With SCAN, we obtain for VGeAs (I4mm, no. 107) an energy of formation of -0.24 eV per atom.

Calculations on CsCuSe (Cmcm, no. 63) with r²SCAN yield an energy of formation of -0.80 eV per atom.

Calculations on RbTl₂InBr₄ (P2/m, no. 10) with PBEsol yield an elastic Debye temperature of 115.7 K.

With LDA, we obtain for AlBN₂ (Pm, no. 6) (biaxial ε∥ = -0.75%, (100) plane) an energy relative to the unstrained cell of 1.138 meV/atom and a mean in-plane stress, positive in tension of -2.462 GPa.

With PBEsol, we obtain for AlZrZnSn (Pmmm) a Poisson's ratio (Hill average) of 0.294, a longitudinal speed of sound in a polycrystal of 4.851 km/s, a transverse speed of sound in a polycrystal of 2.619 km/s and an elastic Debye temperature of 330.4 K.

Calculations on Ag₃Cd (Pm-3m, no. 221) with WC yield an energy of formation of -0.06 eV per atom.

Calculations on ordered BeSn₀.₅Si₀.₅As₂ (I-4, no. 82) (biaxial ε∥ = -0.8%, (110) plane) with GW (G0W0 from r2SCAN) yield a calculated smallest direct gap of 1.533 eV.

With MGGAC, we obtain for Sn2Pb2S2TeSe (Pm) (+2.4% uniaxial strain along [100], other dimensions held) a calculated smallest direct gap of 1.218 eV.